Crystal & Space group & Method & Calculated band gap [eV] \\
\hline
CoGe2Y2 & #12 & r²SCAN & 0.00 \\